Calculated properties

- (0001) surface of β-Si3N4 terminated by OH (6.0 nm⁻²) and NH (6.0 nm⁻²), etch step (*N)2(*NH)Si(OH) + HF(g) + HF(g) → (*N)(*NH)SiF(OH) + *NH + HF(g) (HF breaking the Si-N back bond (to *N), with a second HF as the proton's relay), 1.50 nm² slab model: r2SCAN+rVV10 (remark: the surface is metastable, as it has a lower form) zero-point correction ΔE_ZPE to the adsorption energy of the co-adsorbed reactant pair 0.16 eV, ΔZPE of reaction (isolated reactants to isolated products) 0.11 eV
- Ge(111), with one H on each top Ge atom, etch step (*Ge)GeH2F + HF(g) + H2O(g) → *GeH + GeH2F2(g) + H2O(g) (HF breaking the last Ge-Ge back bond, with H2O as the proton's relay), 1.25 nm² cell: r2SCAN+rVV10 zero-point correction ΔE_ZPE to the adsorption energy of the co-adsorbed reactant pair 0.16 eV, ΔZPE of reaction (isolated reactants to isolated products) 0.00 eV